Crystal, Space group, Case, Method, Remark, Surface energy σ [J/m^2]
In4P2AsSb(11-20) surface, P3m1, thickness t = 8.6 Å, DFT (PBEsol), -, 0.4
MgZnGa(11-20) surface, P-6m2, thickness t = 10.8 Å, DFT (PBEsol), -, 0.9
MgPdF6, R-3, "(10-10) surface, 7.2 Å film", PET-MAD-S 1.6+D3(BJ) (machine-learned potential), -, 1.4
WPt5Cu4(110) surface, P4/mmm, thickness t = 3.9 Å, vdW-DF, doubtful: it includes the strain energy of another functional's geometry, 1.9